Calculated properties

[rev-vdW-DF2] surface step cyclo[CH(SiH2)CHCHCHCH]* → cyclo[CH(SiH)CHCHCHCH]* + H* on the Si-terminated C54-TiSi2(111) surface (remark: this method missed its lab check): activation energy from the adsorbed reactant = 0.27 eV